Computed values

| compound | symmetry | system | functional | result |
|---|---|---|---|---|
| Ge₃TiO₈ | P2/m | in the Ge₃SiO₈ lattice | DFT-PBEsol | frequency of the lowest Γ-point optical mode (negative values denote imaginary frequencies) 90.33 cm-1; ε∞ (isotropic average) 4.920; mean long-wavelength refractive index 2.218 |
| C15 LuFe₂ | Fd3̄m | opposite spins on successive (001) layers | DFT-PBE | ρ 10.64 g/cm3; mean NN distance 2.640 Å |
| In3P2As | I-4m2 | - | DFT-HSE06 | calculated minimum vertical band gap 0.831 eV |
| Pb2CGe | P-4m2 | - | DFT-PBE | ρ 7.944 g/cm3; mean NN distance 2.494 Å; cell parameter a 4.049 Å; cell length c 6.363 Å; Pb-site bond length averaged over the 2 nearest neighbours 2.404 Å |